* monoclinic TaHfTeSSe2 (Pm): HSE06 computed band gap 0.00 eV
* alpha-titanium(III) chloride (R-3): r2SCAN+rVV10 magnetization M 0.25 Bohr magnetons per atom
* tetragonal Pd9Mn7 (I4/mmm): r2SCAN (remark: not the ground state) magnetization M 2.02 Bohr magnetons per atom
* tetragonal ScSbTe (P4/nmm): HSE06 ΔEf -1.01 eV atom⁻¹
* Cs2Rb2Au2PAs (Pm): r2SCAN ΔEf -0.60 eV atom⁻¹
* cubic Pd12W (Im-3): PBEsol mean atomic volume 15.1 Å³ per atom
* Mg2IrRhZn4 (Amm2): PET-OMAD-S (machine-learned potential) (remark: without LO-TO splitting) highest optical phonon frequency at Γ 297 cm^-1
* monoclinic Zr2BiNaO6 (C2/m): ωB97X computed band gap 8.75 eV
* orthorhombic PtNiMo2 (Pmm2), external pressure of 4 GPa: r2SCAN DOS within ~0.2 eV of EF 0.755 states/eV per atom, mean Fermi speed 3.516 10⁵ m/s
* orthorhombic NiIrFeV (Pmmm), -1% biaxial strain parallel to (001): optB86b-vdW (remark: doubtful) magnetization M 0.37 Bohr magnetons per atom
* rhombohedral ordered Mg0.2Zn0.8S0.4Se0.6 (R3m): PBEsol computed Eg^dir 1.498 eV
* trigonal CrMo2NbN4 (P3m1), ordered, space group P3m1, 4% unlike pairs: PBEsol DOS within ~0.4 eV of EF 0.537 states/eV per atom, E_rel (reference: P3m1 ordering, 9% unlike pairs) -2.600 meV per atom